Computed values

Task: estimate the r2SCAN with semicore states result for an O atom (bonded to 1 In, 1 Ga and 2 Zn at 1.91 to 2.18 Å) in amorphous phase of InGaZnO4 (270 K/ps quench) (quenched structure 7, no defects) (remark: such values missed their lab check; a learned potential made the glass).
Answer: quadrupole coupling C_Q of ¹⁷O 2.14 MHz

Q: What does HSE06 + transition-state theory with a kT/h prefactor give for near-interfacial V_O in model 2 of an amorphous SiO2/InGaZnO4 bilayer, both layers amorphous (2.3 Å into the amorphous InGaZnO4 from interface 1, total charge +2, reaction: H in the O vacancy + H on a nearby anion → the vacancy + H2) (remark: one path at one site in one model; an end point may not be fully relaxed; may include a change elsewhere in the stack; the path dips below its start; the reactants have a lower arrangement; no saddle lies above both ends; not checked against measurements)?
A: The log10 of the zero-point-corrected forward rate per second (at 125 °C) is -0.1 and the log10 of the zero-point-corrected forward rate per second (at 400 °C) is 5.4.

Q: What does HSE06//r2SCAN+rVV10 give for the removal of one surface atom as SiCl(g) on Si0.5Ge0.5(100), with OH on each dimer's Si and H on its Ge, on alternate sides of the row, after replacing 1.6 OH per nm² by Cl (periodic surface cell, 1.23 nm² in area) (remark: not checked against measurements; an upper bound; one random arrangement of the alloy)?
A: The removal energy (at the easiest site found, with any ligands taken from the surface) is 5.93 eV.

Q: What does ωB97M-V//PBE0-D3(BJ) give for the gas-phase reaction SeMe(NCO) → SeMe + NCO (remark: not checked against measurements)?
A: The bond dissociation enthalpy at 298 K is 249.9 kJ/mol, the Gibbs energy of reaction at 298 K and 1 bar is 206 kJ/mol, the Gibbs energy of reaction at 500 K and 1 bar is 175 kJ/mol and the Gibbs energy of reaction at 700 K and 1 bar is 144 kJ/mol.

Q: What does r2SCAN give for an additional aluminum atom in the amorphous AlN matrix (cell average, taking the minimum-energy configuration from each cell) (remark: not checked against measurements; a learned potential made the glass; an electronic state is unsure; a charge between them is left out, as it didn't stay on the guest)?
A: The transition level above valence band (+3/+1) is 1.32 eV.

Task: estimate the rev-vdW-DF2 result for incoming N atom adsorbed on Ru(0001) with 9.8 CH per nm² already on the surface (slab area 1.02 × 10⁻¹⁴ cm² per cell).
Answer: net Bader charge on the adsorbate -0.82 e, work function change on adsorption 0.07 eV and highest harmonic wavenumber of the adsorbate 575 cm-1

Q: What does r2SCAN on r2SCAN+rVV10 geometries give for a surface Si atom (bonded to 4 Ni and Si, and to C of the adsorbate; 0.1 Å above the adsorbate-free surface's top heavy atom; one of 2 alike) beside intact adsorbed pyridine on bare NiSi(010), in the setting Pnma, whose b is the shortest axis (coverage 0.89 per nm²) (remark: the thin slab distorts; the surface is metastable, as it has a lower form)?
A: The Bader charge of Si (ground state) is 0.72 e, the Bader charge of Si (with the core hole, counting its charge) is -0.20 e and the range of the initial-state Si 2p3/2 shifts over the like atoms (highest less lowest) is 0.30 eV.

Q: What does ωB97M-V give for the gas-phase reaction Si3H8 → Si2H6 + SiH2?
A: The magnitude of the transition state's imaginary frequency is 291 cm-1, the Si-H distance in the transition state (breaking bond) is 1.648 Å, the Si-Si distance in the transition state (breaking bond) is 2.412 Å and the Si-H distance in the transition state (forming bond) is 1.718 Å.